DFT results

Ti3MoW2Se12 (titanium molybdenum tungsten selenide) in P-62m
functional: LDA+SOC
computed VBM–CBM gap: 0.00 eV

Zn4S3Se in Pmm2, As substituting for Se, 1 in 4
functional: DFT (PBEsol)
a: 3.790 angstrom
cell length b: 7.693 angstrom
c-axis length: 5.478 angstrom
average of the 4 shortest interatomic distances from the doping site: 2.387 angstrom
atomic volume change ΔΩ/Ω0: 0.015 %